First-principles data

r²SCAN predicts that the O_{P}-C_{P} associate in indium phosphide (q = 0) has an In Bader charge (one atom, 1.7 Å from the defect center) of 0.88 e, an average partial charge from Bader analysis of 2 indium atoms 3.0 Å away from the defect center of 0.99 e, an average partial charge from Bader analysis of 2 indium atoms 3.1 Å away from the defect center of 0.90 e, an average partial charge from Bader analysis of 2 phosphorus atoms 3.4 Å away from the defect center of -0.83 e, an In Bader charge (one atom, 4.1 Å from the defect center) of 1.01 e and an In Bader charge (one atom, 4.3 Å from the defect center) of 0.88 e.
r²SCAN predicts that an In atom occupying an Mo site in amorphous MoN (averaged over the different sites) (remark: a learned potential made the glass) has a Q_B(In) of 1.03 e, an In Bader volume of 14.2 Å^3, an In magnetic moment of 0 Bohr magnetons and a minimum interatomic distance to In of 2.17 Å.